Simulation summary

Within LDA, the (11-20) face of silver bifluoride (AgHF2) (space group No. 166) (5.5 Å film) is found to have a computed Eg^dir of 1.746 eV.